Q: What does HISS give for an orthorhombic Fe₂CoPtB₂(110) slab in #42 (t_film = 5.5 Å) (remark: doubtful: the run may have ended in a false, metastable or unconverged electronic or spin state)?
A: The density of states within about 0.2 eV of the Fermi level is 0.189 states/eV per atom, the spin polarisation near the Fermi level is 38.98 % and the largest spin moment on one atom is 3.254 μB.

Q: What does DFT-r2SCAN give for the (110) surface of CoNi4 in I4/m (11.6 Å film)?
A: The density of states within about 0.2 eV of the Fermi level is 1.058 states/eV per atom, the spin polarisation near the Fermi level is -71.21 % and the largest spin moment on one atom is 2.052 μB.

Task: estimate the DFT-HSE06 result for tetragonal MgPtIn in #107.
Answer: density of states within about 0.2 eV of the Fermi level 0.258 states/eV per atom and mean Fermi velocity 10.06 10⁵ m/s

Q: What does r2SCAN+SOC give for the (111) surface of YbPb3 in Pm-3m (8.3 Å film) (remark: doubtful)?
A: The density of states within about 0.2 eV of the Fermi level is 2.376 states/eV per atom.

Task: estimate the r2SCAN+SOC result for tetragonal ZrCoGe in #129.
Answer: density of states within about 0.2 eV of the Fermi level 0.757 states/eV per atom

Task: estimate the DFT (LDA) result for a trigonal CoAuAgSn₂(112̄0) slab in #156 (t_film = 8.7 Å).
Answer: density of states within about 0.2 eV of the Fermi level 0.758 states/eV per atom, spin polarisation near the Fermi level -21.89 % and largest spin moment on one atom 0.995 μB

Q: What does DFT-HSE06 give for a monoclinic Ag₂GaAl₆(100) slab in #12 (t_film = 4.2 Å) (remark: doubtful)?
A: The density of states within about 0.2 eV of the Fermi level is 0.494 states/eV per atom.

Task: estimate the DFT-PBEsol result for a (101) surface slab of TaIr (approximately 11 Å thick, {210} in cubic notation).
Answer: density of states within about 0.2 eV of the Fermi level 0.887 states/eV per atom

Q: What does DFT-PBEsol give for a hexagonal Mg₂CoSn(0001) slab in #194 (t_film = 8.6 Å)?
A: The density of states within about 0.2 eV of the Fermi level is 0.474 states/eV per atom.

Task: estimate the DFT-r2SCAN result for a (110) surface slab of Zr₃Se (around 8 angstroms thick, outermost zirconium swapped out for tin).
Answer: density of states within about 0.2 eV of the Fermi level 0.477 states/eV per atom

Q: What does DFT-HSE06 give for the (100) surface of Sc5PSe4 in I4/m (12.8 Å film)?
A: The density of states within about 0.2 eV of the Fermi level is 0.426 states/eV per atom.

Q: What does r2SCAN+SOC give for rhombohedral TaWMo₄Al₂ in #166?
A: The density of states within about 0.2 eV of the Fermi level is 0.827 states/eV per atom.

Task: estimate the DFT-r2SCAN result for an orthorhombic TaNb₂Ru₅(100) slab in #55 (t_film = 13.5 Å).
Answer: density of states within about 0.2 eV of the Fermi level 0.611 states/eV per atom

Q: What does DFT-HSE06 give for the (110) surface of BaSr3Zn2 in C2/m (4.3 Å film)?
A: The density of states within about 0.2 eV of the Fermi level is 0.994 states/eV per atom.

Task: estimate the DFT-PBEsol result for the (110) surface of ScAg4 in I4/m (4.6 Å film) (remark: doubtful).
Answer: density of states within about 0.2 eV of the Fermi level 0.575 states/eV per atom

Task: estimate the optPBE-vdW result for the (11-20) surface of Hf4AuSnN2 in P-6m2 (6.5 Å film).
Answer: density of states within about 0.2 eV of the Fermi level 0.575 states/eV per atom

Q: What does DFT-r2SCAN give for the (100) surface of CuFeSb in P4/nmm (9.6 Å film)?
A: The density of states within about 0.2 eV of the Fermi level is 0.365 states/eV per atom, the spin polarisation near the Fermi level is -22.01 % and the largest spin moment on one atom is 3.027 μB.

Q: What does DFT-r2SCAN give for tetragonal MnGaGe in #139?
A: The density of states within about 0.2 eV of the Fermi level is 0.522 states/eV per atom, the spin polarisation near the Fermi level is -20.30 % and the largest spin moment on one atom is 3.269 μB.
Experimentally, MnGaGe (Cu2Sb type, P4/nmm) has an ordered moment of 1.66 μB (for Mn, M(I) site).

Task: estimate the DFT-PBEsol result for the (110) surface of GdPd2In in Fm-3m (9.5 Å film).
Answer: density of states within about 0.2 eV of the Fermi level 0.636 states/eV per atom, spin polarisation near the Fermi level -12.04 % and largest spin moment on one atom 6.962 μB

Q: What does DFT-PBEsol give for a tetragonal CoAu₂Zn₅(100) slab in #139 (t_film = 9.8 Å)?
A: The density of states within about 0.2 eV of the Fermi level is 0.375 states/eV per atom.

Task: estimate the DFT-r2SCAN result for a tetragonal Sc₄ZrRh₅(101) slab in #123 (t_film = 12.4 Å).
Answer: density of states within about 0.2 eV of the Fermi level 0.635 states/eV per atom

Q: What does rVV10 give for an isolated sheet of monoclinic TaWS₂Se₂ in #8 (1 monolayer)?
A: The density of states within about 0.2 eV of the Fermi level is 0.531 states/eV per atom.

Q: What does optPBE-vdW give for SrNi2Ga2 in Fddd?
A: The density of states within about 0.2 eV of the Fermi level is 0.587 states/eV per atom.

Q: What does DFT-r2SCAN give for a tetragonal Zr₄NbN₄(100) slab in #87 (t_film = 3.5 Å)?
A: The density of states within about 0.2 eV of the Fermi level is 0.755 states/eV per atom.